TiO<sub>2</sub> (anatase, 16 f.u.) with 2 of the Ti sites occupied by Nd and 1 of the O sites vacant, most favorable arrangement found, P1 symmetry, no external stress, a ≤ b in the ideal anatase frame; r2SCAN+rVV10 (remark: this method missed its lab check; the anatase cell is partly reconstructed; functionals give different space groups; the cell is polar, so this may be a frozen ferroelectric's response); polar soft-mode frequency ω<sub>SM</sub> along b: 261 1/cm; fractional soft-mode contribution to ε<sub>ion</sub> along b: 0.29; soft-mode share of the c-axis lattice permittivity: 0.13